Calculated properties

Cu3Pt5 (space group #1) | r²SCAN | mean Bader basin volume (Pt) 16.2 Å³ | mean Bader basin volume (Cu) 10.4 Å³
Ru4EuLaSi4 (space group #123) | r²SCAN | mean Bader basin volume (La) 20.4 Å³ | mean Bader basin volume (Eu) 18.1 Å³ | mean Bader basin volume (Ru) 19.6 Å³ | mean Bader basin volume (Si) 14.9 Å³
C16H8Cl3Cu2N4S4Se4 (space group #2) | r2SCAN+rVV10 | mean Bader basin volume (Cu) 13.6 Å³ | mean Bader basin volume (C) 10.2 Å³ | mean Bader basin volume (N) 14.1 Å³ | mean Bader basin volume (H) 6.3 Å³ | mean Bader basin volume (Se) 25.8 Å³ | mean Bader basin volume (S) 22.4 Å³
Fe21Ti2B6 (space group #225) | r²SCAN | mean Bader basin volume (Ti) 9.9 Å³ | mean Bader basin volume (Fe) 11.1 Å³ | mean Bader basin volume (B) 8.9 Å³